Q: What does HSE03 give for HfMn<sub>4</sub>Zn (space group F-43m) (remark: doubtful: a missing or small moment may come from starting with too little spin, or none)?
A: The V/N is 12.7 Å3/atom.

Task: estimate the PBEsol result for InBiV<sub>2</sub>O<sub>8</sub> (space group I-4) (1:1 superlattice).
Answer: V/N 11.7 Å3/atom

Q: What does PBEsol+DMFT give for Rh3Fe (space group P63/mmc)?
A: The largest long-lived d-shell local moment in the paramagnetic state is 2.309 μB and the largest instantaneous d-shell moment m<sub>inst</sub> is 2.693 μB.

Q: What does HSE06+D3 give for TiSeHBr (space group R3m)?
A: The calculated E<sub>g</sub> is 1.87 eV.

Task: estimate the PET-MAD-S 1.6 (machine-learned potential) result for C15 ZrV<sub>2</sub>.
Answer: formation energy from the elements 0.05 eV atom⁻¹

Q: What does r2SCAN give for Cs<sub>4</sub>Cd<sub>4</sub>P<sub>2</sub>BiSb (space group P4mm) (2:2 superlattice)?
A: The V/N is 33.9 Å3/atom.

Q: What does PBEsol give for CaMgLa2Ga8 (space group P-4m2) (1 + 1 superlattice)?
A: The bulk modulus B is 63 GPa.

Task: estimate the r2SCAN result for Rb2Pb2AsBi (space group P3m1).
Answer: reciprocal of the direction-averaged inverse hole effective mass 0.234 m0 and median optical transition energy E<sub>med</sub> 2.453 eV

Task: estimate the r2SCAN result for Ce<sub>2</sub>AgAuGe<sub>2</sub> (space group P3m1) (1:1 superlattice).
Answer: max. atomic spin moment m<sub>s</sub> 0.759 μB

Task: estimate the r2SCAN+rVV10 result for a two-dimensional crystal of GeSb<sub>2</sub>Se<sub>4</sub>.
Answer: lattice constant a 3.964 Å, mean NN distance 2.763 Å and out-of-plane distance between the outermost atoms 10.50 Å

Q: What does MACE-MPA-0 (machine-learned potential) give for Cu<sub>2</sub>Zn<sub>2</sub>Ge (space group P-3m1)?
A: The bulk modulus B is 87 GPa.

Task: estimate the PBEsol result for BaEuZn<sub>4</sub>Si<sub>3</sub>Ge (space group Cm) (2:2 superlattice).
Answer: net magnetization 0.69 μB/atom

Q: What does SOGGA give for FePt<sub>4</sub>Pd<sub>3</sub> (space group I4/mmm)?
A: The net magnetization is 0.65 μB/atom.

Task: estimate the WC result for MoWB (space group P4/mbm) (1:1 superlattice).
Answer: electronic density of states near the Fermi level (within about 0.4 eV) 0.595 states/eV per atom

Q: What does PBEsol give for ScHfRuCo (space group P4mm)?
A: The V/N is 15.5 Å3/atom.

Q: What does PBEsol give for Sc2AsSb (space group R-3m)?
A: The electronic density of states near the Fermi level (within about 0.4 eV) is 0.228 states/eV per atom.